Computed values

r2SCAN on HSE06 geometries predicts that interstitial Ta in β-silicon nitride (charge 0, spin 1/2, about S6 symmetry, nucleus: N with 3 Si at 1.75 to 1.76 Å and 1 Ta at 2.44 Å, 2.44 Å from the atom with the most spin, mean of 6 alike) (remark: in a test radical the isotropic part was over 25% off the all-electron value) has a ¹⁴N isotropic hyperfine coupling constant of -0.38 MHz and a ¹⁴N dipolar HFCC A_dip (A∥ = A_iso + 2A_dip) of 0.24 MHz.